Computed values

According to ωB97X-D3(BJ), gaseous InH(NH2)⁺ (singlet, cation of: amidohydridoindium) (remark: a structure keeps a stray imaginary mode) has a charge on the In atom from Hirshfeld population analysis (HPA) of 1.03 e, a q_Hirshfeld(terminal H on central In) of 0.00 e and a q_Hirshfeld(NH2 ligand) of -0.03 e.
According to a mean-field microkinetic model on rev-vdW-DF2 (worse than guessing on published processes), thermal ALD of Ru on Ru(10-15) using Ru(p-cymene)(CHD) and H2O (doses: 10 Pa for 2 s then 100 Pa for 10 s, with 5 s purges, chd: 1,3-cyclohexadiene, cymene: p-cymene) (remark: this model missed its lab check; every site acts as a step edge in the model; the precursor already loosens a ligand as it lands; the model has no sink for the precursor's carbon, so any that stays limits growth; by-products leave only because the model's crowding weakens their binding; self-limited growth; growth that counts as self-limited may still rise with the dose) has a net Ru atom uptake per ALD cycle at 300 °C of 19 atoms/nm².
At the r2SCAN+rVV10 level, Gd-doped wurtzite AlN with Gd on 8.33% of cation sites (stress-free, one Al44Gd4N48 SQS, homogeneous ferroelectric reversal along the path through the layered-hexagonal nonpolar reference) (remark: this method missed its lab check; real films switch at far lower fields) shows an E_c,int from the path's maximum slope, forward direction of 29.9 MV/cm and an intrinsic coercive field from the maximum slope of the switching path, backward of 29.8 MV/cm.
According to r²SCAN, polar orthorhombic (Pca21) ZrO2 with In on 6.25% of the cation sites and Nb on 6.25% of the cation sites (stress-free boundary conditions, one quasirandom Zr28In2Nb2O64 simulation cell, whole-cell polarization switching that swaps polar and spacer layers) (remark: not checked against measurements; another path to the same state is lower) has a switching barrier E_b of 60.3 meV per formula unit.
At the LAK on r2SCAN geometries level, an O atom (bonded to 3 In; 3.90 Å from the defect) at interstitial H (charge -1; as H on metal; nearest metals In at 1.8 Å, In at 2.8 Å, Zn at 3.1 Å, Ga at 3.1 Å and Zn at 3.3 Å) in amorphous InGaZnO4 (cooled at 270 K/ps) (remark: such values missed their lab check; a learned potential made the glass; usually not the lowest form at this charge) shows a ¹⁷O quadrupolar coupling constant C_Q of 3.53 MHz.
At the transition-state theory on r2SCAN+rVV10 level, the reaction C4H12NSi* + H2 → C4H13NSi + H* at a full inhibitor layer of bis(dimethylamino)dimethylsilane (bound by SiMe2(NMe2)2 + H* → SiC4H12N* + C2H7N; 2.0 per nm²) on a-TiO2 with an OH site density of 4.1 sites/nm² (10 Pa gas pressure, 1.46 nm² cell) (remark: this method missed its lab check on layers' densities and losses; one patch of a glass that a learned potential made; the saddle covers only part of the step; with estimated vibrations) shows a log10 of the attempt frequency for reaction from the adsorbed state in s⁻¹ at 250 °C of 10.6 and a log10(k/s⁻¹) from the adsorbed state at 250 °C of -9.2.
At the scalar-relativistic PBE0 level, a pair of neutral Ca and Br atoms in vacuum (zero of energy at infinitely separated atoms, lowest electronic state obtained) (remark: not checked against measurements) shows an interaction energy ΔE_int at 0.25 Å of 7672.4 eV, an interaction energy ΔE_int at 0.3 Å of 5000.6 eV, an interaction energy ΔE_int at 0.35 Å of 3455.1 eV, an interaction energy ΔE_int at 0.4 Å of 2483.2 eV, an interaction energy ΔE_int at 0.45 Å of 1763.5 eV and an interaction energy ΔE_int at 0.5 Å of 1271.6 eV.
At the ωB97M(2)//PBE0-D3(BJ) level, the gas-phase reaction Zr(NCO)(NMe2)3 → Zr(NMe2)3 + NCO (remark: not checked against measurements) shows a reaction enthalpy for bond cleavage at 298 K of 532.6 kJ/mol.
According to LAK on r2SCAN geometries, an H atom (neighbours Zn at 1.66 Å (which has 3 O), Zn at 1.92 Å (4 O); nearest O at 2.45 and 2.49 Å) at interstitial H (charge -1; as H on metal; nearest metals Zn at 1.7 Å, Zn at 1.9 Å, In at 2.5 Å, Zn at 2.6 Å and Zn at 2.7 Å) in amorphous ternary oxide containing indium and zinc in a mole ratio of 1 to 5 (remark: such values missed their lab check, which had only other elements; a learned potential made the glass; usually not the lowest form at this charge) has a ²H quadrupole coupling constant C_Q of 0.061 MHz and a quadrupolar asymmetry parameter η_Q of 0.13.
According to r2SCAN+rVV10, (1-ethyl-1,4-cyclohexadiene)(ethylbenzene)ruthenium adsorbed on a-SiO2 with an OH site density of 4.1 sites/nm² (1.45 nm² supercell) (remark: one patch of a glass that a learned potential made; the reference surface relaxed to a lower form; the slab has a lower form) has a μ_cell(after adsorption) − μ_cell(before adsorption), positive for the positive end outward of -0.19 e Å, a ZPE correction to the adsorption energy of 0.06 eV and a molar entropy of adsorption (harmonic) at 250 °C and 1 bar of -208 J/(mol K).
According to r²SCAN, 3C-SiC (F-43m) with N on 0.926% of the C sites (4.5×10²⁰ cm⁻³) (periodic array of neutral dopants, at the undoped r2SCAN lattice) (remark: not checked against measurements) has an average relative change in lattice parameter for an unconstrained cell of -0.046 %, a dopant lattice expansion coefficient β = (Δa/a)/N of -1.03 Å³ and a calculated strain-induced band-gap shift (dopant lattice strain only) of -0.001 eV.
At the PBEsol (partly with r2SCAN force constants) + T-matrix and Boltzmann transport level, Be on B's site in cubic BAs (F-43m) (charge -1, no free-carrier scattering, 1e20 defects/cm³) (remark: the same calculation in r2SCAN missed its lab check on dopants that give free carriers) shows a mean phonon scattering rate at 1.5 THz due solely to defect-induced IFC changes of 0.072 ns⁻¹, a mean phonon scattering rate at 2 THz due solely to defect-induced IFC changes of 0.24 ns⁻¹, a mean phonon scattering rate at 3 THz due solely to defect-induced IFC changes of 1.8 ns⁻¹, a mean phonon scattering rate at 4 THz due solely to defect-induced IFC changes of 16 ns⁻¹, a mean phonon scattering rate at 6 THz due solely to defect-induced IFC changes of 26 ns⁻¹ and a mean phonon scattering rate at 8 THz due solely to defect-induced IFC changes of 23 ns⁻¹.